First-principles data

CsPdO6I (P312, No. 149), neutral missing O atom, 27-atom cell, μi = μi(pure element) / rev-vdW-DF2 (remark: doubtful: it includes the strain energy of another functional's geometry) / ΔEf 1.81 eV
intermetallic Fe3Pt6Mn2Ni (C2/m, No. 12) / r2SCAN (remark: not the ground state) / E_form -0.41 eV atom⁻¹
vanadium iron phosphide VFeP (Pnma, No. 62) / optB86b-vdW (remark: doubtful: it includes the strain energy of another functional's geometry) / E_form -0.86 eV atom⁻¹
WMoS3Te (Cm, No. 8), sheet, 1-layer-thick film / LDA (remark: doubtful: it includes the strain energy of another functional's geometry) / E_form -0.79 eV atom⁻¹
Heusler ErPd2In / PBEsol / DOS within ~0.2 eV of EF 2.139 states/eV per atom / average Fermi velocity 1.849 10⁵ m/s / spin polarisation in the vicinity of the Fermi level -76.59 % / largest on-site spin moment 2.608 μB
intermetallic Ca2RuZn6(0001) surface (P-3m1, No. 164), 11.6 Å thick film / SG4 / DOS within ~0.2 eV of EF 0.495 states/eV per atom
CrFe3Ir4 (I4/mmm), (100) surface, 3.7 Å film / LDA (remark: doubtful) / net magnetization 0.93 μ_B/atom
intermetallic Zr2Pt2GaAl (P-6m2, No. 187), Ge substituting for Ga, 1-in-6 replacement / PBEsol / DOS within ~0.4 eV of EF 0.613 states/eV per atom
YTaCo4B4 (P4/mmm) / r2SCAN+rVV10 / DOS within ~0.4 eV of EF 0.472 states/eV per atom
intermetallic Mg4Rh3Ni (R-3m, No. 166), Zn substituting for Mg (next to 3 Ni and 5 Rh), 1-in-16 replacement / HSE06 / DOS within ~0.4 eV of EF 0.358 states/eV per atom
intermetallic Zr3PdAu2Zn3 (P-62m, No. 189) / PBEsol / DOS within ~0.4 eV of EF 0.697 states/eV per atom
Al5PSb4(11-20) surface (R3m, No. 160), 6.4 Å thick film / r2SCAN / conduction band minimum below the vacuum level 4.88 eV
Sc4AsSeS2 (Cmmm, No. 65) / PBEsol / volume 18.5 Å³ per atom
ScHf2NiCu2Al3(010) surface (Amm2, No. 38), 16.7 Å thick film / r2SCAN / surface formation energy 2.26 J/m²
intermetallic La2AuZn4Al3 (P-4m2, No. 115), neutral Au-on-Zn antisite defect (site 1 of 3), 30-atom supercell / mBEEF / DOS within ~0.4 eV of EF 0.503 states/eV per atom
nickel aluminate (NiAl2O4) (I41/amd, No. 141), Pd substituting for Al, 1-in-8 replacement / r2SCAN / DOS within ~0.4 eV of EF 0.103 states/eV per atom / spin polarisation in the vicinity of the Fermi level -97.83 % / total magnetic moment per cell 7 μB / largest on-site spin moment 1.686 μB
intermetallic TiPd14Sn (P4/mmm, No. 123), neutral Ti-on-Pd antisite defect (site 3 of 5), 32-atom cell, μi = μi(pure element) / vdW-DF3-opt2 (remark: doubtful: it includes the strain energy of another functional's geometry) / ΔEf -2.43 eV
Sc4In2AlN7 (Cm), neutral Sc vacancy (site 4 of 4), 42-atom cell, from the pure elements / r2SCAN / ΔEf 9.56 eV
Ti4C3Bi (P63/mmc, No. 194) / OFR2 / DOS within ~0.4 eV of EF 0.492 states/eV per atom
strontium vanadium zinc fluoride SrVZnF6 (P312, No. 149), neutral native vanadium interstitial, 27-atom supercell / HSE06 / calculated largest gap near EF 2.828 eV / calculated gap between the highest occupied and lowest unoccupied levels 2.828 eV / total magnetic moment per cell 12 μB / largest on-site spin moment 2.428 μB
intermetallic Mg2Sn5(100) surface (P4/mbm, No. 127), 5.2 Å thick film / r2SCAN / work function φ 4.19 eV
BiSb3S2Se4 (Pm) / r2SCAN+D3(BJ) / hole conductivity effective mass (directional harmonic mean) 0.234 m₀ / GH 16.42 GPa / isotropic Young's modulus in the Voigt–Reuss–Hill (VRH) scheme 40.14 GPa / Bi2SSe2–Sb2SSe2 mixing energy (R-3m endmembers as reference) -0.938 meV per atom / Poisson's ratio from the Hill-averaged bulk and shear moduli 0.223
Al, (0001) film, about 14 Å thick, with Ag for the outermost Al / rMS-RPBEl (remark: doubtful) / DOS within ~0.2 eV of EF 0.483 states/eV per atom
intermetallic La2HfZrPt2(001) surface (Ibam, No. 72), 4.7 Å thick film / PBEsol / work function φ 2.87 eV